crystal	symmetry	experimental value	functional	E_form [eV atom⁻¹]
Al2SnTe4	C2/c	-	r2SCAN	-0.44
SrMo2O7	Fmm2, No. 42	-	r2SCAN	-2.34
Na3Gd2Ir2O8	P2	-	r2SCAN	-1.99
FeTaO4	I41md, No. 109	-	r2SCAN+U	-2.57
cubic Laves phase CePt2	-	-	PBE	-1.00
HoOCl	R-3m, No. 166	HoOCl (P4/nmm): formation enthalpy = -239.2 kcal/mol (298 K)	r2SCAN+rVV10	-3.56
POI3	Pnma	-	PBE+D3	-0.48
PuMgNi4	F-43m	-	r2SCAN	-0.26